Simulation summary

Formula, Space group, System, Functional, Remark, Total magnetic moment per atom [μB/atom]
ZrVS3Se, Pm, -, rVV10, -, 0.17
MnFe2PdNi2, Pmmm, at p = 3 GPa, DFT (PBEsol), -, 0.00
PuSe2, P4/nmm, "biaxial ε_∥ = +1.5%, (001) plane", HSE06 hybrid DFT, -, 1.64
CoNiInSb, Pmma, "biaxial ε_∥ = +1.5%, (100) plane", DFT-LDA, -, 0.14
cubic Laves phase LaFe2, -, -, mBEEF, -, 1.35
LaCrCl2F4, I4/mmm, spins antiparallel between neighbouring (001) planes, r²SCAN-L, -, 0.00
Hf2TiV2Se10, P-3m1, -, HSE06 hybrid DFT, -, 0.13
Na2MnF6, P-31m, ferromagnetic, r²SCAN+rVV10, -, 0.33
LiFeBr2I2, C2, -0.75% biaxial strain in the (001) plane, DFT (PBEsol), -, 0.00
Nd2FeCoO6, P4/mmm, -, DFT (PBEsol), -, 1.04
Cr2TiW2N5, P3m1, "biaxial ε_∥ = +2%, (0001) plane", HSE06 hybrid DFT, doubtful: a reported test of magnetic order or of stability may not show what is said of it, 0.35
CoCuP, F-43m, at the lattice parameters of CoCuAs, optPBE-vdW, -, 0.21
TiCo4Pt, F-43m, -1.5% biaxial strain in the (111) plane, r²SCAN+rVV10, doubtful, 1.06
Mg2MnCl6, C2/m, ferromagnetic, rev-vdW-DF2, -, 0.56
CoPtCu6, P-6m2, -, DFT (PBEsol), -, 0.18
Nb2WVS8, Pmm2, -, rVV10, doubtful, 0.15
GdYO4, Cm, -, TASK, -, 1.17
Fe3Al4, I4/mmm, -, DFT (PBEsol), -, 0.45
TmMn2Sn2, I4/mmm, -, DFT (PBEsol), -, 1.21
FeNiB2, Amm2, -, AM05, -, 0.23
HfZrMoSe6, R3, -, r²SCAN+D3(BJ), -, 0.22
PbMnWO6, P312, ↑↑ spin arrangement, vdW-DF2, -, 0.33
Ni2SiO4, Fd-3m, -, r2SCAN meta-GGA, -, 0.57
Sc5Co4In, P4/mmm, -, vdW-DF-cx, doubtful, 0.12
Ag4MoTe4, I-42m, -, HSE06 hybrid DFT, -, 0.22
Pb2MnReO6, Fm-3m, -, DFT-LDA, doubtful, 0.20
Fe5RhPt2, I4/mmm, "biaxial ε_∥ = +2%, (001) plane", r2SCAN meta-GGA, -, 2.09
HgIrF6, R-3, -, r²SCAN+D3(BJ), -, 0.12
AlB2-type CrB2, P6/mmm, -1% biaxial strain in the (0001) plane, DFT (PBEsol), -, 0.25
FeBr3, R-3, -, r²SCAN+SOC, not the ground state, 1.25
defect chalcopyrite MnGa2Se4, -, ↑↑ spin arrangement, SOGGA, -, 0.71
Pd2Co3Pt2Ni, I-4m2, "biaxial ε_∥ = +0.75%, (100) plane", DFT (PBEsol), -, 0.97